First-principles data

Task: estimate the PBEsol result for Ge1 Si3 in R3̄m, rhombohedral.
Answer: calculated band-gap energy 0.44 eV

Q: What does DD-r2SCANH give for ScGaAlN₃ (scandium gallium aluminum nitride) in Imm2, orthorhombic (under an applied pressure of 5 GPa)?
A: The calculated band-gap energy is 3.21 eV.

Q: What does LDA give for the Au-Pt compound AuPt₂ in P3̄m1, trigonal (lattice fixed to that of IrPt₂)?
A: The calculated band-gap energy is 0.00 eV.

Task: estimate the HSE06 result for Ca2ZnO2Br2 in C2/m.
Answer: calculated band-gap energy 4.93 eV

Task: estimate the r2SCAN+D3(BJ) result for C₂H₃HgClN in P2₁/m, monoclinic.
Answer: calculated band-gap energy 0.00 eV

Task: estimate the HSE12s+SOC result for the V-Mo-Mn-Cr compound V₆Mo₃MnCr₂ in Cmmm, orthorhombic.
Answer: calculated band-gap energy 0.00 eV

Task: estimate the HSE06 result for HgGaAlTeS2Se in P1.
Answer: calculated band-gap energy 2.01 eV

Q: What does HSEsol give for the Mg-Cd-Pt-In compound MgCdPt₂In₂ in P4̄m2, tetragonal (+1% equibiaxial strain in (001))?
A: The calculated band-gap energy is 0.00 eV.

Q: What does DD-r2SCANH+SOC give for K₃NbS₄ (potassium niobium sulfide) in I4̄3m, cubic?
A: The calculated band-gap energy is 4.14 eV.

Q: What does HSE12 give for Y₃Sc₂InN₆ (yttrium scandium indium nitride) in P4/mmm, tetragonal?
A: The calculated band-gap energy is 1.56 eV.

Q: What does HISS give for the In-Nb-Cu compound InNbCu₄ in F4̄3m, cubic?
A: The calculated band-gap energy is 0.00 eV.

Q: What does HSE12+SOC give for LaNiZnGe (lanthanum nickel zinc germanide) in R3m, rhombohedral?
A: The calculated band-gap energy is 0.00 eV.

Task: estimate the GAM result for Ba2 Ge1 Si3 Sr2 Zn4 in I4mm, tetragonal.
Answer: calculated band-gap energy 0.00 eV

Q: What does r2SCANh+SOC give for Be1 Se4 Te1 Zn4 in Cm, monoclinic?
A: The calculated band-gap energy is 2.36 eV.

Q: What does PBEsol give for Cd2Sn2ZnSe5 in R3m (remark: doubtful: the gap is so narrow that the bands may be crossed or inverted)?
A: The calculated band-gap energy is 0.14 eV.

Q: What does TASK give for the Mn-Fe-Zn compound Mn₂FeZn in P4/mmm, tetragonal?
A: The calculated band-gap energy is 0.00 eV.

Q: What does HSE06 give for S2 Se1 Si1 Y4 in P2/m, monoclinic?
A: The calculated band-gap energy is 0.00 eV.

Task: estimate the DSH result for Br1 Cl5 In1 Sr2 Tl1 in P1, triclinic.
Answer: calculated band-gap energy 5.81 eV

Task: estimate the HSE06 result for MoPt2-type VPt₂ in Immm, orthorhombic (-0.75% equibiaxial strain in (010)).
Answer: calculated band-gap energy 0.00 eV

Q: What does DD-r2SCANH give for Be3 Hg1 S3 Se1 in R3m, rhombohedral (uniaxial strain ∥ [112̄0]: +2%, transverse dimensions constant)?
A: The calculated band-gap energy is 2.65 eV.

Q: What does HSE06 give for Ti₂Sn₂O₇ (titanium tin oxide) in C2/m, monoclinic?
A: The calculated band-gap energy is 1.50 eV.

Q: What does HSEsol give for the Co-Cu-Ag compound CoCuAg₈ in Cmmm, orthorhombic (lattice fixed to that of CoCuPt₈)?
A: The calculated band-gap energy is 0.00 eV.

Q: What does SOGGA give for the Zn-Pd-Cu compound Zn₃PdCu₄ in Im3̄m, cubic?
A: The calculated band-gap energy is 0.00 eV.

Task: estimate the PBEsol+DMFT result for HfRh2Zn in Pmmm.
Answer: calculated band-gap energy 0.00 eV